First-principles data

| Crystal | System | Functional | Remark | Result |
|---|---|---|---|---|
| an O vacancy with added 2 H near the interface of amorphous HfO2 on amorphous SiO2 | 5.5 Å into the amorphous HfO2 from interface 1 | DFT-r2SCAN | one site in one model; a lower structure may be missing; not checked against measurements | ΔE$_{pass}$ relative to H$_{2}$ molecules, E$_{F}$ at mid-gap of a-HfO$_{2}$ (negative = exothermic) -1.04 eV |
| carbon substituting for oxygen together with added hydrogen near the amorphous Al$_{2}$O$_{3}$/amorphous InGaZnO$_{4}$ interface | 1.2 Å into the amorphous InGaZnO4 from interface 1 | DFT-HSE06 | one site in one model; includes a wider rearrangement of the stack; an unsure charge correction; its depth differs with its charge; the passivant doesn't stay bonded at the defect; not checked against measurements | ΔE$_{pass}$ relative to H$_{2}$ molecules, E$_{F}$ at mid-gap of a-InGaZnO$_{4}$ (negative = exothermic) -1.41 eV |
| an N vacancy with added H near the interface of Si3N4 on Si(001) | 0.3 Å into the amorphous Si3N4 from interface 1 | HISS | one site in one model; the defect moves or rebonds away from this site; the passivant doesn't stay bonded at the defect; includes a wider rearrangement of the stack; not checked against measurements | passivation energy E$_{pass}$ vs. molecular H$_{2}$ (E$_{F}$ = E$_{v}$ + E$_{g}$/2 of Si, exothermic if negative) 0.41 eV |
| C vacancy with added 4 H near the interface of SiO2 on the polar faces of 4H-SiC | 3.8 Å into the 4H-SiC from interface 1, the Si face, (0001), of 4H-SiC against SiO2 | DFT-HSE06 | one site in one model; not checked against measurements | ΔE$_{pass}$ (molecular H$_{2}$ reference, E$_{F}$ at 4H-SiC midgap, negative if exothermic) -0.67 eV |
| Ga-site vacancy with 2 H atoms added, near the interface of Al$_{2}$SiO$_{5}$ on (0001) GaN | 3.5 Å into the GaN from interface 1, the Ga face, (0001), of GaN against Al2SiO5 | HISS | one site in one model; the defect moves or rebonds away from this site; includes a wider rearrangement of the stack; not checked against measurements | E$_{pass}$ (vs. H$_{2}$ molecules, E$_{F}$ at GaN midgap, exothermic if negative) -4.58 eV |
| Fe on Ga's site with added H near the interface of Si3N4 on the polar faces of GaN | 3.2 Å into the GaN from interface 1, the Ga face, (0001), of GaN against Si3N4 | DFT-r2SCAN | one site in one model; its depth differs with its charge; not checked against measurements | E$_{pass}$ (vs. H$_{2}$ molecules, E$_{F}$ at GaN midgap, exothermic if negative) 0.12 eV |
| tungsten substituting for gallium together with added hydrogen near the amorphous SiO$_{2}$/amorphous InGaZnO$_{4}$ interface | 0.3 Å into the amorphous InGaZnO4 from interface 1 | DFT-HSE06 | one site in one model; the passivant doesn't stay bonded at the defect; an unsure charge correction; its depth differs with its charge; not checked against measurements | ΔE$_{pass}$ relative to H$_{2}$ molecules, E$_{F}$ at mid-gap of a-InGaZnO$_{4}$ (negative = exothermic) -1.82 eV |
| Fe on Ga's site with added H near the interface of amorphous HfO2 on amorphous InGaZnO4 | 2.9 Å into the amorphous InGaZnO4 from interface 1 | HISS | one site in one model; not checked against measurements | ΔE$_{pass}$ relative to H$_{2}$ molecules, E$_{F}$ at mid-gap of a-InGaZnO$_{4}$ (negative = exothermic) -2.35 eV |
| B on Si's site with added H near the interface of SiO2 on Si(001) | 7.8 Å into the Si from interface 1 | DFT-r2SCAN | one site in one model; not checked against measurements | passivation energy E$_{pass}$ vs. molecular H$_{2}$ (E$_{F}$ = E$_{v}$ + E$_{g}$/2 of Si, exothermic if negative) 0.52 eV |
| Si dangling bond (backed by three Si) with added H near the interface of SiO2 on Si0.75Ge0.25(001) strained to Si | 0.8 Å into the Si0.75Ge0.25 from interface 2 | DFT-HSE06 | one site in one model; a lower structure may be missing; this method missed its lab check | E$_{pass}$ (vs. H$_{2}$ molecules, E$_{F}$ at Si$_{0.75}$Ge$_{0.25}$ midgap, exothermic if negative) -1.09 eV |
| O on N's site with added H near the interface of Al2O3 on Al0.25Ga0.75N(0001) | 3.6 Å into the Al0.25Ga0.75N from interface 1, the Ga face, (0001), of Al0.25Ga0.75N against Al2O3 | HISS | one site in one model; not checked against measurements | E$_{pass}$ (vs. H$_{2}$ molecules, E$_{F}$ at Al$_{0.25}$Ga$_{0.75}$N midgap, exothermic if negative) 1.32 eV |
| an S vacancy with added 2 H near the interface of amorphous Al2O3 on monolayer MoS2 | 1.5 Å into the monolayer MoS2 from interface 1 | HISS | one site in one model; not checked against measurements | reaction energy for passivation exchanging atoms with gas-phase H$_{2}$, Fermi level at mid-gap of monolayer MoS$_{2}$, exothermic negative -2.10 eV |